Simulation summary

With DFT (r2SCAN), we obtain for Zr2CrCo3 (R-3m, no. 166) a magnitude of C_Q(Cr) of 11.1 MHz, a highest ν_NQR(Cr) of 5.53 MHz, a zz component of the Co electric-field-gradient tensor in its principal axis system of -5.84 ×10²¹ V/m², an EFG asymmetry (Co) of 0.06, a magnitude of C_Q(Co) of 59.3 MHz and a highest ν_NQR(Co) of 12.7 MHz. With DFT (r2SCAN), we obtain for NiPd4AlP (P4/mmm) a magnitude of C_Q(Al) of 2.40 MHz, a highest ν_NQR(Al) of 0.721 MHz, a zz component of the P electric-field-gradient tensor in its principal axis system of 0.66 ×10²¹ V/m² and an EFG asymmetry (P) of 0.00. Calculations on CsCeScS5 (Cmcm, no. 63) with r2SCAN+rVV10 yield a magnitude of C_Q(Sc) of 6.65 MHz and a highest ν_NQR(Sc) of 1.40 MHz. With DFT (r2SCAN), we obtain for ZrNbCu (P4/nmm) a magnitude of C_Q(Nb) of 43.7 MHz, a highest ν_NQR(Nb) of 7.29 MHz, a zz component of the Cu electric-field-gradient tensor in its principal axis system of 0.42 ×10²¹ V/m², an EFG asymmetry (Cu) of 0.00, a magnitude of C_Q(Cu) of 2.25 MHz and a highest ν_NQR(Cu) of 1.13 MHz.